Simulation summary

PBEsol on HSE06 bands+SOC predicts that conduction electrons in orthorhombic germanium selenide (remark: Along at least one direction, the mobility isn't converged) has a 300 K drift mobility of 61 cm²/(V s), a 300 K thermoelectric weighted mobility (μ_W) of 43 cm²/(V s), a carrier diffusion coefficient at 300 K of 1.6 cm²/s, a momentum relaxation time at 300 K of 19 fs, a conductivity effective mass at 300 K of 0.55 m_e and a DOS effective mass including valley degeneracy at 300 K of 0.80 m_e. PBEsol on HSE06 bands predicts that conduction electrons in wakefieldite (yttrium orthovanadate) has a 300 K drift mobility of 22 cm²/(V s), a 300 K thermoelectric weighted mobility (μ_W) of 26 cm²/(V s), a carrier diffusion coefficient at 300 K of 0.57 cm²/s, a momentum relaxation time at 300 K of 14 fs, a relative contribution of the acoustic branches to electrical resistivity (nearest 5%) of 0.00 and a conductivity effective mass at 300 K of 1.2 m_e. PBEsol on HSE06 bands+SOC predicts that holes in ferroelectric LiTaO3 [R3c] has a μ_drift (∥ a, 300 K) of 5.7 cm²/(V s) and a μ_drift (∥ c, 300 K) of 4.5 cm²/(V s). PBEsol on HSE06 bands predicts that electrons in Si2ON2 [Cmc21] has a 300 K drift mobility of 280 cm²/(V s), a 300 K thermoelectric weighted mobility (μ_W) of 87 cm²/(V s), a carrier diffusion coefficient at 300 K of 7.2 cm²/s, a momentum relaxation time at 300 K of 74 fs, a relative contribution of the acoustic branches to electrical resistivity (nearest 5%) of 10 and a conductivity effective mass at 300 K of 0.47 m_e. PBEsol on HSE06 bands+SOC predicts that holes in Al2AsSb [P-4m2] has a μ_drift (∥ a, 300 K) of 740 cm²/(V s) and a μ_drift (∥ c, 300 K) of 410 cm²/(V s). PBEsol on HSE06 bands+SOC predicts that electrons in CdZnTe2 [P-4m2] has a 300 K drift mobility of 1300 cm²/(V s), a 300 K thermoelectric weighted mobility (μ_W) of 47 cm²/(V s), a carrier diffusion coefficient at 300 K of 34 cm²/s, a momentum relaxation time at 300 K of 86 fs, a relative contribution of the acoustic branches to electrical resistivity (nearest 5%) of 0.00 and a conductivity effective mass at 300 K of 0.12 m_e. PBEsol on HSE06 bands+SOC predicts that holes in MgZn7Se8 [F-43m] has a 300 K drift mobility of 67 cm²/(V s), a 300 K thermoelectric weighted mobility (μ_W) of 77 cm²/(V s), a carrier diffusion coefficient at 300 K of 1.7 cm²/s, a momentum relaxation time at 300 K of 27 fs, a relative contribution of the acoustic branches to electrical resistivity (nearest 5%) of 5 and a conductivity effective mass at 300 K of 0.71 m_e. PBEsol on HSE06 bands gives conduction electrons in berndtite (tin disulfide) [P-3m1] (remark: The power factor isn't converged with the carriers' mesh of wavevectors) a 300 K drift mobility of 55 cm²/(V s), a 300 K thermoelectric weighted mobility (μ_W) of 130 cm²/(V s), a carrier diffusion coefficient at 300 K of 1.4 cm²/s, a momentum relaxation time at 300 K of 15 fs, a relative contribution of the acoustic branches to electrical resistivity (nearest 5%) of 10 and a conductivity effective mass at 300 K of 0.46 m_e. PBEsol on HSE06 bands+SOC gives holes in HfZrO4 [P21] a μ_drift (∥ a, 300 K) of 3.2 cm²/(V s), a b-axis drift mobility (300 K) of 7.5 cm²/(V s) and a μ_drift (∥ c, 300 K) of 15 cm²/(V s). PBEsol on HSE06 bands+SOC predicts that conduction electrons in gallium aluminum phosphide Ga3AlP4 [P-43m] has a 300 K drift mobility of 270 cm²/(V s), a 300 K thermoelectric weighted mobility (μ_W) of 420 cm²/(V s), a carrier diffusion coefficient at 300 K of 7.0 cm²/s, a momentum relaxation time at 300 K of 64 fs, a relative contribution of the acoustic branches to electrical resistivity (nearest 5%) of 30 and a conductivity effective mass at 300 K of 0.41 m_e. PBEsol on HSE06 bands+SOC gives holes in magnesium cadmium telluride Mg3CdTe4 [P-43m] a 300 K drift mobility of 41 cm²/(V s), a 300 K thermoelectric weighted mobility (μ_W) of 58 cm²/(V s), a carrier diffusion coefficient at 300 K of 1.1 cm²/s, a momentum relaxation time at 300 K of 19 fs, a relative contribution of the acoustic branches to electrical resistivity (nearest 5%) of 15 and a conductivity effective mass at 300 K of 0.83 m_e. PBEsol on HSE06 bands gives holes in 3R-molybdenum diselenide (remark: The mobility isn't shown to be converged with the carriers' mesh of wavevectors) a 300 K drift mobility of 180 cm²/(V s), a 300 K thermoelectric weighted mobility (μ_W) of 140 cm²/(V s), a carrier diffusion coefficient at 300 K of 4.7 cm²/s, a momentum relaxation time at 300 K of 90 fs, a conductivity effective mass at 300 K of 0.87 m_e and a DOS effective mass including valley degeneracy at 300 K of 0.86 m_e. PBEsol on HSE06 bands+SOC predicts that holes in zinc-blende ZnS [F-43m] (remark: The power factor isn't converged with the carriers' mesh of wavevectors) has a 300 K drift mobility of 48 cm²/(V s), a 300 K thermoelectric weighted mobility (μ_W) of 85 cm²/(V s), a carrier diffusion coefficient at 300 K of 1.2 cm²/s, a momentum relaxation time at 300 K of 24 fs, a relative contribution of the acoustic branches to electrical resistivity (nearest 5%) of 10 and a conductivity effective mass at 300 K of 0.88 m_e. PBEsol on HSE06 bands predicts that conduction electrons in zinc-blende aluminum arsenide [F-43m] (remark: The power factor isn't converged with the carriers' mesh of wavevectors) has a 300 K drift mobility of 550 cm²/(V s), a 300 K thermoelectric weighted mobility (μ_W) of 350 cm²/(V s), a carrier diffusion coefficient at 300 K of 14 cm²/s, a momentum relaxation time at 300 K of 100 fs, a relative contribution of the acoustic branches to electrical resistivity (nearest 5%) of 15 and a conductivity effective mass at 300 K of 0.33 m_e. PBEsol on HSE06 bands predicts that holes in 3R-molybdenum disulfide [R3m] (remark: The mobility isn't shown to be converged with the carriers' mesh of wavevectors) has a 300 K drift mobility of 340 cm²/(V s), a 300 K thermoelectric weighted mobility (μ_W) of 200 cm²/(V s), a carrier diffusion coefficient at 300 K of 8.8 cm²/s, a momentum relaxation time at 300 K of 140 fs, a conductivity effective mass at 300 K of 0.71 m_e and a DOS effective mass including valley degeneracy at 300 K of 0.70 m_e. PBEsol on HSE06 bands+SOC gives holes in chalcopyrite copper gallium sulfide a μ_drift (∥ a, 300 K) of 79 cm²/(V s) and a μ_drift (∥ c, 300 K) of 130 cm²/(V s). PBEsol on HSE06 bands+SOC gives holes in chalcopyrite magnesium silicon phosphide a μ_drift (∥ a, 300 K) of 220 cm²/(V s) and a μ_drift (∥ c, 300 K) of 350 cm²/(V s). PBEsol on HSE06 bands predicts that holes in aluminum tetraoxycarbide (Al4CO4) [Cmc21] (remark: At their thermal speed the carriers would travel less than 0.5 nm between collisions, so transport in bands, which the calculation assumes, doesn't hold) has a 300 K drift mobility of 0.46 cm²/(V s), a 300 K thermoelectric weighted mobility (μ_W) of 46 cm²/(V s), a carrier diffusion coefficient at 300 K of 0.012 cm²/s, a momentum relaxation time at 300 K of 2.6 fs, a relative contribution of the acoustic branches to electrical resistivity (nearest 5%) of 25 and a conductivity effective mass at 300 K of 10 m_e. PBEsol on HSE06 bands+SOC predicts that holes in 4H-silicon carbide has a μ_drift (∥ a, 300 K) of 130 cm²/(V s) and a μ_drift (∥ c, 300 K) of 120 cm²/(V s). PBEsol on HSE06 bands+SOC gives electrons in PtS [P42/mmc] (remark: Along at least one direction, the mobility isn't converged) a 300 K drift mobility of 410 cm²/(V s), a 300 K thermoelectric weighted mobility (μ_W) of 410 cm²/(V s), a carrier diffusion coefficient at 300 K of 11 cm²/s, a momentum relaxation time at 300 K of 83 fs, a conductivity effective mass at 300 K of 0.36 m_e and a DOS effective mass including valley degeneracy at 300 K of 1.0 m_e. PBEsol on HSE06 bands+SOC gives holes in wurtzite aluminum nitride a μ_drift (∥ a, 300 K) of 28 cm²/(V s) and a μ_drift (∥ c, 300 K) of 130 cm²/(V s). PBEsol on HSE06 bands predicts that conduction electrons in spinel zinc gallate has a 300 K drift mobility of 370 cm²/(V s), a 300 K thermoelectric weighted mobility (μ_W) of 54 cm²/(V s), a carrier diffusion coefficient at 300 K of 9.6 cm²/s, a momentum relaxation time at 300 K of 61 fs, a relative contribution of the acoustic branches to electrical resistivity (nearest 5%) of 0.00 and a conductivity effective mass at 300 K of 0.28 m_e. PBEsol on HSE06 bands gives holes in rutile GeO2 [P42/mnm] a 300 K drift mobility of 38 cm²/(V s), a 300 K thermoelectric weighted mobility (μ_W) of 58 cm²/(V s), a carrier diffusion coefficient at 300 K of 0.98 cm²/s, a momentum relaxation time at 300 K of 29 fs, a relative contribution of the acoustic branches to electrical resistivity (nearest 5%) of 5 and a conductivity effective mass at 300 K of 1.4 m_e. PBEsol on HSE06 bands+SOC gives holes in magnesium cadmium telluride MgCd7Te8 [F-43m] a 300 K drift mobility of 91 cm²/(V s), a 300 K thermoelectric weighted mobility (μ_W) of 72 cm²/(V s), a carrier diffusion coefficient at 300 K of 2.4 cm²/s, a momentum relaxation time at 300 K of 29 fs, a relative contribution of the acoustic branches to electrical resistivity (nearest 5%) of 5 and a conductivity effective mass at 300 K of 0.57 m_e.